DFT results

Ba2GaTe4 (P21/m), neutral Te vacancy (site 3 of 3), 28-atom cell, from the pure elements by r2SCAN meta-GGA (remark: doubtful) -> formation enthalpy 0.86 eV
CaO4Cl2, neutral missing oxygen atom in a sheet, 28 atoms/cell by HISS (remark: doubtful) -> VBM depth below vacuum 6.19 eV